{"compound": "amorphous 2:1:3 indium-gallium-zinc oxide", "system": "Zn atom (bonded to 4 O at 1.92 to 2.07 Å) (the 2nd highest in coupling of 3 such), defect-free quenched configuration #2", "method": "LAK on r²SCAN geometries", "remark": "such values missed their lab check; a learned potential made the glass", "⁶⁷Zn NMR quadrupolar coupling parameter C_Q [MHz]": 20.0}
{"compound": "amorphous 1:1:2 indium-gallium-zinc oxide", "system": "O atom (bonded to 1 In, 1 Ga and 2 Zn at 1.82 to 2.27 Å), defect-free quenched configuration #4", "method": "r²SCAN with semicore states", "remark": "such values missed their lab check; a learned potential made the glass", "¹⁷O quadrupole coupling C_Q (eQV_zz/h) [MHz]": 3.19}
{"compound": "fluorinated (-111) face of monoclinic-phase HfO2 carrying 18.3 fluorine atoms per square nanometer", "system": "surface Hf atom (bonded to 3 O and 3 F, and to N of the adsorbate; 2.2 Å below the adsorbate-free surface's top heavy atom) beside intact adsorbed aniline, θ = 0.76 nm⁻²", "method": "r²SCAN ΔSCF on r²SCAN+rVV10 geometries", "remark": "its lab check passed, but had no case like this; the surface is metastable, as it has a lower form; its calibration, in a metal, may not carry over; a bond of the surface opens; less sure, as electrons probably drifted into a level that the hole pulls down; less sure for a transition metal in a compound", "Hf 4f7/2 XPS binding energy referred to the vacuum level of the surface before adsorption and calibrated to a single measured peak [eV]": 24.41}
{"compound": "amorphous Ga-Zn mixed oxide with a molar Ga-to-Zn ratio of 2:1", "system": "O atom (bonded to 2 Ga and 2 Zn; to 1 Ga and 2 Zn without the defect; 3.93 Å from the defect) at interstitial H (charge -1; as H on metal; nearest metals Zn at 1.7 Å, Zn at 1.8 Å, Zn at 1.9 Å, Ga at 3.1 Å and Ga at 3.5 Å)", "method": "LAK on r²SCAN geometries", "remark": "such values missed their lab check; a learned potential made the glass; usually not the lowest form at this charge; includes a lasting rearrangement of the glass", "¹⁷O quadrupole coupling C_Q (eQV_zz/h) [MHz]": 2.88}
{"compound": "*MoOCl3 + *H → *MoOCl2 + *HCl on Mo(110)", "method": "RPBE//rev-vdW-DF2", "remark": "this method puts whole depositions too far uphill", "reaction energy for separately adsorbed reactants and products [eV]": 1.71}
{"compound": "tetragonal (P42/nmc) ZrO2 with uncompensated vacancies on 6.25% of the O sites", "system": "stress-free, Zr32O60 cell", "method": "r²SCAN+rVV10", "remark": "this method missed its lab check", "direction-averaged clamped-strain static permittivity": 43.8, "smallest principal static relative permittivity, strain-clamped": 19.2, "intermediate principal value of the clamped static dielectric tensor": 55.8, "largest principal static dielectric constant at fixed strain": 56.4}
{"compound": "bare (100) face of TiN", "system": "reaction [C5H9O2]* + MoO2Cl2 → Cl* + [C5H9O2]MoO2Cl* at a full inhibitor layer of pivalic acid (bound by tBuCOOH → C5H9O2* + ½ H2; 3.9 per nm²), 1.78 nm² supercell", "method": "optB88-vdW//r²SCAN+rVV10", "remark": "not checked against measurements; from a constrained structure, not a true saddle; its electronic state is in doubt; the adsorbed precursor is ionized, so this holds only at about one per cell; the reference layer relaxed to a lower form", "Ea from the adsorbed state [eV]": 3.50}
{"compound": "isolated neutral Br–Pt atom pair", "system": "lowest-energy state found, classical scattering from the repulsive branch, Br incident on Pt at rest, as a function of laboratory energy", "method": "scalar-relativistic r²SCAN", "remark": "not checked against measurements", "cross-section for nuclear stopping at an energy of 141 eV [eV Å²]": 281, "cross-section for nuclear stopping at an energy of 423 eV [eV Å²]": 560, "cross-section for nuclear stopping at an energy of 1410 eV [eV Å²]": 1070, "cross-section for nuclear stopping at an energy of 4229 eV [eV Å²]": 1770}
{"compound": "α-AlF3(01-12) carrying one AlF3 adspecies", "system": "ligand transfer F* + AlH(CH3)2 → H* + AlF(CH3)2, which hands H to the added Al atom (originally bonded to 5 F), 1.92 nm² surface cell", "method": "HSE06-D3(BJ)//r²SCAN+rVV10", "remark": "r2SCAN+rVV10 missed its lab check on barriers; a lower path may exist; no saddle was found; the barrier may be largely the molecule's release from another site", "intrinsic activation energy (relative to the adsorbed reactant) [eV]": 2.20}
{"compound": "thermal ALD of TiSi2 on Si-terminated C54-TiSi2(111) from Ti(N(CH3)2)3Cp, then Si2Cl6, then H2", "system": "doses: 10 Pa for 2 s then 100 Pa for 10 s then 100 Pa for 10 s, with 5 s purges", "method": "a mean-field microkinetic model on optB88-vdW//rev-vdW-DF2 (worse than guessing on published processes)", "remark": "this model missed its lab check; the model has no sink for the precursor's carbon, so any that stays limits growth; saturation is unsure, as dense layers rebuild the surface; no growth of TiSi2, with solid SiC favoured; that may be false, as this functional puts deposition too far uphill; not yet steady", "net GPC (Si, 400 °C) [atoms/nm²]": 0.00, "net GPC (Ti, 400 °C) [atoms/nm²]": 0.00}
{"compound": "adsorbed Rh atom on Si-covered Rh(111) (Si coverage 15.9 nm⁻²)", "system": "surface cell area 1.01 nm²", "method": "optB88-vdW//rev-vdW-DF2", "remark": "the same calculation in rev-vdW-DF2 missed its lab check on clean surfaces", "formation energy referenced to solid Rh [eV]": -0.39, "ΔΔE_ads vs. clean surface (positive = weaker binding) [eV]": -1.86}
{"compound": "β-Si3N4(0001) with 6.0 OH and 6.0 NH per nm²", "system": "etch step (*N)SiF3 + HF(g) + NH3(g) → *NH + NH3(g) + SiF4(g) (HF breaking the last Si-N back bond, with NH3 as the proton's relay; once the site has reacted with 2 HF), 1.50 nm² cell", "method": "HSE06-D3(BJ)//r²SCAN+rVV10", "remark": "one edge is a state of the slab's back; the surface is metastable, as it has a lower form", "computed initial thin-slab band gap including surface states [eV]": 5.02, "slab valence band maximum (VBM) including surface states, relative to vacuum, before reaction [eV]": -7.11, "slab LUMO energy vs. vacuum before the reaction step [eV]": -2.09, "computed electronic gap of the thin product slab (surface states included, no gas-phase products present) [eV]": 5.04, "E_HOMO − E_vac of the slab (after the step, any gaseous product desorbed) [eV]": -6.51, "E_LUMO − E_vac of the slab (after the step, any gaseous product desorbed) [eV]": -1.47}
{"compound": "SiF4 on O-precovered Ru(0001) (quarter monolayer, hcp hollows, 2×2 periodicity)", "system": "molecular adsorbate, areal density 0.99 nm⁻²", "method": "r²SCAN+rVV10", "d_min(F_ads-Ru_surf) [angstrom]": 2.52, "largest-magnitude change in Si-F bond length on adsorption (signed) [angstrom]": 0.021}
{"compound": "surface reaction RuCl4(ads) + SiCl3(ads) → RuCl3(ads) + SiCl4(ads) on the Ru/Si-terminated (110) surface of CsCl-type RuSi", "method": "harmonic transition-state theory on optB88-vdW//rev-vdW-DF2", "remark": "the same calculation in rev-vdW-DF2 missed its lab check on barriers; the barrier may be too low, as DFT didn't follow the whole path; only an estimate, as no saddle converged", "log10(kf/s⁻¹) at 200 °C, per site at unit coverages": -1.1, "log10(kf/s⁻¹) at 300 °C, per site at unit coverages": 1.4, "log10(kf/s⁻¹) at 400 °C, per site at unit coverages": 3.1, "log10 of the site-normalized backward rate constant in s⁻¹ at unit coverages, 300 °C": 9.5}
{"compound": "V", "space_group": "Im-3m", "system": "nitrogen interstitial defect (N(i)), lowest-energy site, N coordinated by 6 V", "method": "r²SCAN", "remark": "run without spin, though r2SCAN would give the crystal moments; rough, from a coarse k-mesh", "Ω_rel [Å³]": 6.0}
{"compound": "the reaction WBr5* + Zn* → WBr4* + ZnBr* on W(110)", "method": "optB88-vdW//rev-vdW-DF2", "remark": "the same calculation in rev-vdW-DF2 missed its lab check; only an estimate, as no saddle converged", "ΔE‡ from the separately adsorbed reactants [eV]": 0.20}
{"compound": "H3O⁺-promoted hydrolysis of the Ge–Cl bond of Ge(OH)3-Cl in aqueous acid", "system": "microsolvated by 3 extra waters, 1 mol/L etchant, associative route, not the most favorable path found", "method": "r²SCAN-D4/SMD//B3LYP-D4", "remark": "this method missed its lab check; probably too high, as the hydronium must stay beside the bond", "ΔG‡ at 25 °C (maximum rise in G from the reactants or any prior minimum) [kJ mol⁻¹]": 72.1}
{"compound": "Si-terminated hexagonal MoSi2(10-11) with one Mo atom 1.2 Å below the surface replaced by Ga", "system": "Ga moves off-site on relaxation", "method": "BEEF-vdW on rescaled rev-vdW-DF2 geometries", "remark": "the same calculation in rev-vdW-DF2 missed its lab check on pure metals", "ΔE_sub (Ga from GaH3(g) − 3/2 H2(g), Mo to Mo(s)) [eV]": 0.27, "energy change on moving the impurity to this site from an equivalent site 4.6 Å below the surface [eV]": -2.36}
{"compound": "tetragonal (P42/nmc) ZrO2 with Ga on 3.12% of the cation sites and Nb on 3.12% of the cation sites", "system": "stress-free, one quasi-random Zr30GaNbO64 cell", "method": "HSE06", "remark": "not checked against measurements", "mean electronic dielectric constant": 4.74}
{"compound": "underdense amorphous InGaZnO4 of density 5.53 g/cm³", "system": "Ga atom (bonded to 4 O; 3.87 Å from the defect) at an O vacancy holding one H (charge +1; as H on metal; the missing O was bonded to 1 In, 1 Ga and 1 Zn; nearest metals Zn at 1.9 Å, In at 2.1 Å, Ga at 2.7 Å, Zn at 3.4 Å and Zn at 3.4 Å)", "method": "r²SCAN", "remark": "such values missed their lab check; a learned potential made the glass; includes a lasting rearrangement of the glass", "C_Q (e²qQ/h) of ⁷¹Ga [MHz]": 16.6, "quadrupolar asymmetry parameter ηQ": 0.54}
{"compound": "diamond cubic Si", "space_group": "Fd-3m", "system": "Sn on Si's site next to interstitial F, charge 0, spin 1/2, about Cs symmetry, nucleus: Si with 4 Si at 2.36 Å, 4.45 Å from the atom with the most spin, mean of 3 alike", "method": "PBEsol on HSE06 geometries", "remark": "this charge is never the stable one; probably depends on the cell's size; the isotropic part lacks core polarization", "isotropic ²⁹Si hyperfine parameter A_iso [MHz]": -32.7, "²⁹Si dipolar hyperfine coupling T (A∥ = a_iso + 2T) [MHz]": 0.18}
{"compound": "Σ85 (760)[001] symmetric tilt grain boundary in fcc Ir", "method": "LAK + Landauer transport", "remark": "the same calculation in r2SCAN missed its lab check; a lower structure may exist; the boundary changed form in its last relaxation", "specific resistance [fΩ m²]": 0.171, "mean probability of electron backscattering at the interface [%]": 25.4, "area-normalised Landauer conductance, G/A [×10¹⁵ S/m²]": 1.483}
{"compound": "amorphous MoO3 with 4.1 OH per nm² (a model of molybdenum's native oxide)", "system": "reaction O-H* + Ru(EtCp)(NC4H4) → O-Ru(EtCp)* + pyrrole (Ru(EtCp)(NC4H4) = (ethylcyclopentadienyl)(pyrrolyl)ruthenium), 1.46 nm² cell", "method": "rev-vdW-DF2//r²SCAN+rVV10", "remark": "not checked against measurements; one patch of a glass that a learned potential made", "E(separated products) − E(separated reactants) [eV]": -0.43}
{"compound": "unsupported 6-cation-layer (100) slab cleaved from ferroelectric o-HfO2 (Pca21)", "system": "polar axis c, 1×2 cell, bare, doped with 2 Gd for Hf and 1 O vacancy per 51 Å² cell, dopants in the middle layers", "method": "one-shot HSE06 on r²SCAN+rVV10 orbitals and geometries", "remark": "not checked against measurements; the doped film is only metastable; the k-mesh can miss a band edge; 4f levels left out", "IP (surface with the higher vacuum level) [eV]": 8.44, "depth of the valence band maximum below the lower of the two surface vacuum levels [eV]": 8.00, "electron affinity (E_vac − EC), higher-E_vac face [eV]": 3.40, "EEA on the low-vacuum-level side of the slab [eV]": 2.96, "computed band gap Eg (counting any surface states) [eV]": 5.04}
{"compound": "wurtzite AlN containing 33.3 at.% lanthanum relative to total cations", "system": "(0001) film, +2% biaxial strain, one Al32La16N48 SQS", "method": "r²SCAN+rVV10", "remark": "not checked against measurements", "a-axis length [angstrom]": 3.445, "c [angstrom]": 5.310}
{"compound": "adsorbate-free rutile-type TiO2(110)", "system": "reaction Ti* + Hacac(g) → Ti(acac)* + H* (on O) at a top Ti atom (originally bonded to 5 O), 1.15 nm² surface cell", "method": "RPBE//r²SCAN+rVV10", "remark": "not checked against measurements; sensitive to the slab's thickness", "ΔE of ligand uptake [eV]": -0.25}
{"compound": "the reaction (CH3)3CNH* → (CH3)3CN* + H* on Si-terminated tetragonal WSi2(112)", "method": "RPBE//rev-vdW-DF2", "remark": "not checked against measurements", "reaction energy for separately adsorbed reactants and products [eV]": 0.34}
{"compound": "single F-for-O substitution in an amorphous oxide with cation composition In:Ga:Zn = 1:4:1", "system": "O site, d(Ga–O) = 1.81, 1.87 Å and d(Zn–O) = 1.94 Å in the defect-free cell", "method": "DD-PBE0", "remark": "a learned potential made the glass; not checked against measurements; one site in one model", "charge-state transition level (+/-) under the CBM [eV]": -0.05}
{"compound": "OH-terminated amorphous SiO2 (4.1 OH nm⁻²)", "system": "band of the O-H stretch of hydrogen-bonded OH bonded to Si (the lower in wavenumber of 2 such; one mode per cell), cell area 1.5 nm²", "method": "rev-vdW-DF2", "remark": "such values missed their lab check in r2SCAN+rVV10; one small patch, and a learned potential made the glass", "harmonic vibrational wavenumber ν̃ [cm-1]": 3288}
{"compound": "O vacancy near the interface of orthorhombic Hf0.5Zr0.5O2(100) on amorphous SiO2", "system": "5.0 Å into the amorphous SiO2 from interface 1, total charge 0, reaction: Si-Si + H2O → Si-OH + H-Si", "method": "r²SCAN", "remark": "one path at one site in one model; may include a change elsewhere in the stack; the products have a lower arrangement; not checked against measurements", "ΔEFS vs. neutral site + H2O(g) [eV]": -1.66}
{"compound": "gaseous Mo(cod)⁻", "system": "doublet, anion of: (1,5-cyclooctadiene)molybdenum", "method": "ωB97M-V//ωB97X-D3(BJ)", "remark": "a ground state's spin is unsure; spin-contaminated", "electronic energy difference E(quartet) − E(doublet) [eV]": 0.05}
{"compound": "gas-phase electron-impact dissociative ionization e + (SiF3)2O → SiF3O⁺ + SiF3 + 2e", "system": "parent molecule: hexafluorodisiloxane", "method": "PBE0-D3(BJ)//ωB97X-D3(BJ)", "remark": "not checked against measurements", "thermochemical reaction threshold ΔE(0 K) [eV]": 18.75}